First-principles data

## amorphous Si$_2$N$_2$O substrate exposing 1.7 NH$_2$, 3.4 OH and 3.4 NH sites per square nanometer, reaction O-H* + Ge2H6 → O-GeH3* + GeH4, in-plane cell area 1.18 nm², pressure of the gas 10 Pa
transition-state theory on ωB97M-V//r²SCAN+rVV10 results
remark: r2SCAN+rVV10 missed its lab check on sticking probabilities; a lower path may exist; its edge-sharing tetrahedra may be unusually reactive; one patch of a glass that a learned potential made; the saddle may be that of another motion; the slab has a lower form; with estimated vibrations
log₁₀ of the net reaction rate per surface site (s⁻¹) at 150 °C, side reactions ignored: -15.5
log₁₀ of the net reaction rate per surface site (s⁻¹) at 250 °C, side reactions ignored: -12.6
log₁₀ of the net reaction rate per surface site (s⁻¹) at 350 °C, side reactions ignored: -10.6
log₁₀ of the net reaction rate per surface site (s⁻¹) at 450 °C, side reactions ignored: -9.2

## clean tungsten (110) surface, reaction [C4H10O3P]* + Mo(CO)6 → [C4H10O3P]Mo(CO)5* + CO at a full inhibitor layer of butylphosphonic acid (bound by BuPO3H2 → PC4H10O3* + ½ H2; 5.4 per nm²), less one molecule per cell,, in-plane cell area 1.48 nm², pressure of the gas 10 Pa
transition-state theory on optB88-vdW//r²SCAN+rVV10 results
remark: not checked against measurements; a higher saddle may lie on the way; from a constrained structure, not a true saddle; the reference layer relaxed to a lower form; the separated products may be too high; with estimated vibrations
log₁₀ of the net reaction rate per surface site (s⁻¹) at 150 °C, side reactions ignored: -17.0
log₁₀ of the net reaction rate per surface site (s⁻¹) at 250 °C, side reactions ignored: -14.2
log₁₀ of the net reaction rate per surface site (s⁻¹) at 350 °C, side reactions ignored: -12.2

## clean ruthenium (0001) surface, reaction HfCl4 → HfCl3* + Cl* at a full inhibitor layer of (dimethylamino)trimethylsilane (bound by SiMe3(NMe2) → SiC5H14N* + ½ H2; 1.9 per nm²), less one molecule per cell,, in-plane cell area 1.57 nm², pressure of the gas 10 Pa
transition-state theory on r²SCAN+rVV10 results
remark: not checked against measurements; the product can fall back, so it assumes a further step that takes 1 s; with estimated vibrations
log₁₀ of the net reaction rate per surface site (s⁻¹) at 150 °C, side reactions ignored: -2.8
log₁₀ of the net reaction rate per surface site (s⁻¹) at 250 °C, side reactions ignored: -2.1
log₁₀ of the net reaction rate per surface site (s⁻¹) at 350 °C, side reactions ignored: -1.7

## bare TiN(100), reaction WCl5 → WCl4* + Cl* at a full inhibitor layer of bis(dimethylamino)dimethylsilane (bound by SiMe2(NMe2)2 → SiC4H12N* + C2H6N*; 1.1 per nm²), less one molecule per cell,, 1.78 nm² cell, gas at 10 Pa
transition-state theory on r²SCAN+rVV10 results
remark: not checked against measurements; its electronic state is in doubt; the product can fall back, so it assumes a further step that takes 1 s; with estimated vibrations
log₁₀ of the net reaction rate per surface site (s⁻¹) at 250 °C, side reactions ignored: 0.4
log₁₀ of the net reaction rate per surface site (s⁻¹) at 400 °C, side reactions ignored: 0.5
log₁₀ of the net reaction rate per surface site (s⁻¹) at 550 °C, side reactions ignored: 0.6

## a-SiO$_2$ (4.1 OH/nm²), reaction OH* + HexSH → C6H13S* + H2O (HexSH = hexanethiol), in-plane cell area 1.45 nm², pressure of the gas 10 Pa
transition-state theory on HSE06-D3(BJ)//r²SCAN+rVV10 results
remark: r2SCAN+rVV10 missed its lab check on sticking probabilities; one patch of a glass that a learned potential made; the slab has a lower form
log₁₀ of the net reaction rate per surface site (s⁻¹) at 150 °C, side reactions ignored: -7.6
log₁₀ of the net reaction rate per surface site (s⁻¹) at 250 °C, side reactions ignored: -6.4
log₁₀ of the net reaction rate per surface site (s⁻¹) at 350 °C, side reactions ignored: -5.6
log₁₀ of the net reaction rate per surface site (s⁻¹) at 450 °C, side reactions ignored: -5.0

## a-HfO$_2$ (6.7 OH/nm²), reaction O-H* + MoCl5 → O-MoCl4* + HCl at a full inhibitor layer of (dimethylamino)trimethylsilane (bound by SiMe3(NMe2) + H* → SiC3H9* + C2H7N; 2.5 per nm²), in-plane cell area 1.19 nm², pressure of the gas 10 Pa
transition-state theory on HSE06-D3(BJ)//r²SCAN+rVV10 results
remark: not checked against measurements; a product has no bond to the surface, and might desorb; a surface atom is drawn up, over an unknown barrier; from a constrained structure, not a true saddle; one patch of a glass that a learned potential made; the separated products may be too high; with estimated vibrations
log₁₀ of the net reaction rate per surface site (s⁻¹) at 250 °C, side reactions ignored: 2.1
log₁₀ of the net reaction rate per surface site (s⁻¹) at 400 °C, side reactions ignored: 1.2
log₁₀ of the net reaction rate per surface site (s⁻¹) at 550 °C, side reactions ignored: 0.6

## NH$_2$/NH-terminated amorphous Si$_3$N$_4$ (4.3 NH$_2$/nm², 4.3 NH/nm²), reaction Mo(MeCp)(CO)2(NO) → Mo(MeCp)(CO)(NO)* + CO (Mo(MeCp)(CO)2(NO) = dicarbonyl(methylcyclopentadienyl)(nitrosyl)molybdenum), in-plane cell area 1.16 nm², pressure of the gas 10 Pa
transition-state theory on rev-vdW-DF2//r²SCAN+rVV10 results
remark: this method missed its lab check on sticking probabilities; its edge-sharing tetrahedra may be unusually reactive; one patch of a glass that a learned potential made; the slab has a lower form
log₁₀ of the net reaction rate per surface site (s⁻¹) at 150 °C, side reactions ignored: -8.7
log₁₀ of the net reaction rate per surface site (s⁻¹) at 250 °C, side reactions ignored: -7.3
log₁₀ of the net reaction rate per surface site (s⁻¹) at 350 °C, side reactions ignored: -6.4
log₁₀ of the net reaction rate per surface site (s⁻¹) at 450 °C, side reactions ignored: -5.7

## a-Al$_2$O$_3$ (7.2 OH/nm²), reaction C6H5S* + H2 → PhSH + H* at a full inhibitor layer of benzenethiol (bound by PhSH + OH* → C6H5S* + H2O; 2.7 per nm²), in-plane cell area 1.11 nm², pressure of the gas 10 Pa
transition-state theory on ωB97M-V//r²SCAN+rVV10 results
remark: r2SCAN+rVV10 missed its lab check on layers' densities and losses; a higher saddle may lie on the way; includes a surface proton's move; one patch of a glass that a learned potential made; other bonds change too; the loss may only thin the layer; the reference surface relaxed to a lower form; the slab has a lower form
log₁₀ of the net reaction rate per surface site (s⁻¹) at 150 °C, side reactions ignored: -14.8
log₁₀ of the net reaction rate per surface site (s⁻¹) at 250 °C, side reactions ignored: -11.5
log₁₀ of the net reaction rate per surface site (s⁻¹) at 350 °C, side reactions ignored: -9.3
log₁₀ of the net reaction rate per surface site (s⁻¹) at 450 °C, side reactions ignored: -7.7

## a-Ta$_2$O$_5$ (4.7 OH/nm²), reaction O-[C5H13O2Si]* + Hf(NMe2)4 → O-Hf(NMe2)3* + [C5H13O2Si]NMe2 (Hf(NMe2)4 = tetrakis(dimethylamido)hafnium) at a full inhibitor layer of trimethoxy(propyl)silane (bound by Si(nPr)(OMe)3 + H* → SiC5H13O2* + CH4O; 1.6 per nm²), in-plane cell area 1.27 nm², pressure of the gas 10 Pa
transition-state theory on optB88-vdW//r²SCAN+rVV10 results
remark: not checked against measurements; an unconfirmed saddle; one patch of a glass that a learned potential made; other bonds change too; the separated products may be too high; the slab has a lower form; with estimated vibrations
log₁₀ of the net reaction rate per surface site (s⁻¹) at 150 °C, side reactions ignored: -17.9
log₁₀ of the net reaction rate per surface site (s⁻¹) at 250 °C, side reactions ignored: -15.8
log₁₀ of the net reaction rate per surface site (s⁻¹) at 350 °C, side reactions ignored: -14.3

## clean copper (111) surface, reaction [C6H4N3]* + HfCp(NMe2)3 → NMe2* + [C6H4N3]Hf(C5H5)(NMe2)2* (HfCp(NMe2)3 = (cyclopentadienyl)tris(dimethylamido)hafnium) at a full inhibitor layer of benzotriazole (bound by benzotriazole → C6H4N3* + ½ H2; 4.7 per nm²), in-plane cell area 1.48 nm², pressure of the gas 10 Pa
transition-state theory on optB88-vdW//r²SCAN+rVV10 results
remark: not checked against measurements; a structure isn't fully relaxed; a surface atom is drawn up, over an unknown barrier; from a constrained structure, not a true saddle; the final products' energy is unknown; with estimated vibrations
log₁₀ of the net reaction rate per surface site (s⁻¹) at 150 °C, side reactions ignored: -75.8
log₁₀ of the net reaction rate per surface site (s⁻¹) at 250 °C, side reactions ignored: -62.4
log₁₀ of the net reaction rate per surface site (s⁻¹) at 350 °C, side reactions ignored: -53.2

## clean platinum (111) surface, reaction BuSH → SBu* + H* (by S-H scission; BuSH = butanethiol), in-plane cell area 1.07 nm², pressure of the gas 10 Pa
transition-state theory on r²SCAN+rVV10 results
remark: this method missed its lab check on sticking probabilities; its electronic state is in doubt
log₁₀ of the net reaction rate per surface site (s⁻¹) at 150 °C, side reactions ignored: 4.4
log₁₀ of the net reaction rate per surface site (s⁻¹) at 250 °C, side reactions ignored: 4.4
log₁₀ of the net reaction rate per surface site (s⁻¹) at 350 °C, side reactions ignored: 4.3
log₁₀ of the net reaction rate per surface site (s⁻¹) at 450 °C, side reactions ignored: 4.3

## disordered RuO$_2$ layer on Ru(0001), with 3.8 OH per nm² (a model of ruthenium's native oxide), reaction Hacac → acac* + H* (by O-H scission; Hacac = acetylacetone (enol)), in-plane cell area 1.57 nm², pressure of the gas 10 Pa
transition-state theory on r²SCAN+rVV10 results
remark: this method missed its lab check on sticking probabilities; a lower path may exist; one patch of a glass that a learned potential made; the product can fall back, so it assumes a further step that takes 1 s
log₁₀ of the net reaction rate per surface site (s⁻¹) at 150 °C, side reactions ignored: 0.3
log₁₀ of the net reaction rate per surface site (s⁻¹) at 250 °C, side reactions ignored: -1.7
log₁₀ of the net reaction rate per surface site (s⁻¹) at 350 °C, side reactions ignored: -3.8
log₁₀ of the net reaction rate per surface site (s⁻¹) at 450 °C, side reactions ignored: -5.3

## wurtzite CoO(0001) with 5.7 bridging OH per nm² (a model of cobalt's native oxide), reaction OH* + H2 → H* + H2O, 1.40 nm² cell, gas at 10 Pa
transition-state theory on r²SCAN+rVV10 results
remark: this method missed its lab check on barriers; with estimated vibrations
log₁₀ of the net reaction rate per surface site (s⁻¹) at 150 °C, side reactions ignored: -10.0
log₁₀ of the net reaction rate per surface site (s⁻¹) at 250 °C, side reactions ignored: -6.9
log₁₀ of the net reaction rate per surface site (s⁻¹) at 350 °C, side reactions ignored: -4.9
log₁₀ of the net reaction rate per surface site (s⁻¹) at 450 °C, side reactions ignored: -3.4

## Cu$_2$O(100) with 5.6 bridging OH/nm² (model of native copper oxide), reaction O-H* + RuO4 → O* and (RuO4·H)*, in-plane cell area 1.43 nm², pressure of the gas 10 Pa
transition-state theory on HSE06-D3(BJ)//r²SCAN+rVV10 results
remark: r2SCAN+rVV10 missed its lab check on sticking probabilities; an electron probably moves on adsorption; its electronic state is in doubt; the product can fall back, so it assumes a further step that takes 1 s
log₁₀ of the net reaction rate per surface site (s⁻¹) at 150 °C, side reactions ignored: -7.1
log₁₀ of the net reaction rate per surface site (s⁻¹) at 250 °C, side reactions ignored: -6.0
log₁₀ of the net reaction rate per surface site (s⁻¹) at 350 °C, side reactions ignored: -5.9
log₁₀ of the net reaction rate per surface site (s⁻¹) at 450 °C, side reactions ignored: -6.7